When ordered Cd<sub>0.6</sub>Zn<sub>0.4</sub>S<sub>0.6</sub>Te<sub>0.3</sub>Se<sub>0.1</sub> in P1 is calculated with GGA-PBEsol, the mean Te–neighbor distance (4 nearest neighbors) is 2.716 angstrom. When ordered Mg<sub>0.5</sub>Hg<sub>0.25</sub>Zn<sub>0.25</sub>O (010) in Amm2 (15.9 Å slab) is calculated with PBE+D3, the valence band maximum below the vacuum level is 5.57 eV.